Q: What does HSE06 hybrid DFT give for the (11-20) SrCeO$_{3}$ surface (P3m1) (5.7 Å thick film)?
A: The computed bandgap is 3.67 eV.

Q: What does DFT (PBEsol) give for an In$_{Pt}$ center in a sheet of PtSe$_{2}$ (dopant: In, 25%)?
A: The work function is 5.53 eV.

Task: estimate the DFT-LDA result for a neutral V$_{S}$ center in hexagonal CdS (36-atom simulation cell).
Answer: computed largest gap near E$_{F}$ 1.308 eV and computed E$_{gap}$ (HOMO-LUMO) 1.308 eV
Experiment gives undoped CdS (wurtzite, P63mc) a band gap of 2.5 eV.

Q: What does PBEsol+D3(BJ) give for a neutral Cd$_{Mg}$ center in MgCdZnO$_{3}$ (P3m1) (pure-element reservoirs, 24-atom supercell) (remark: doubtful: it includes the strain energy of another functional's geometry)?
A: The defect formation energy is 3.51 eV.

Task: estimate the r2SCAN meta-GGA result for the (0001) α-Fe$_{2}$O$_{3}$ surface (R-3c) (8.8 Å thick film).
Answer: mean nearest-neighbor separation 1.873 Å, slab thickness d between the centres of the outermost atoms 8.098 Å and minimum interatomic distance 1.806 Å

Q: What does HSE06@PBE give for the (11-20) ordered Cd$_{0.5}$Zn$_{0.5}$Se$_{0.5}$Te$_{0.5}$ surface (P3m1) (6.4 Å thick film)?
A: The computed smallest direct gap is 2.671 eV.

Task: estimate the PBE+D3(BJ) result for ordered In$_{0.8}$Ga$_{0.2}$Sb (R3m) (remark: doubtful: it includes the strain energy of another functional's geometry).
Answer: formation energy from the elements -0.03 eV atom⁻¹

Task: estimate the DFT (PBE) result for CoAgAl$_{2}$ (P4/mmm).
Answer: magnetic moment 0.14 μ_B/atom